Calculated properties

Within r2SCAN meta-GGA, Zr diffusion along the symmetrical [1-10] tilt boundary (Σ = 3, (112) boundary plane) in face-centred cubic Cu (remark: this method missed its lab check) is found to have a migration energy of the Zr–vacancy pair on Cu sites along [1-10] of 0.79 eV, a migration energy of the Zr–vacancy pair on Cu sites along [11-1] of 1.42 eV, a barrier to zirconium migration by an interstitial or interstitialcy mechanism along [1-10] of 0.86 eV and a barrier to zirconium migration by an interstitial or interstitialcy mechanism along [11-1] of 1.39 eV.